crystal; space group; case; theory; EA [eV]
Ge3H; -; sheet; HSE06 hybrid DFT; 4.0
(11-20)-oriented ordered Cd0.5Zn0.5O surface; P3m1, trigonal; 10.1 Å thick film; PBEsol0; 4.4
(11-20)-oriented ordered Mg0.5Zn0.5O surface; P3m1, trigonal; 4.9 Å thick film; PBEsol+D3(BJ); 3.2
indium monoiodide; Cmcm, orthorhombic; sheet, 2 monolayers; PBE0@PBE; 2.6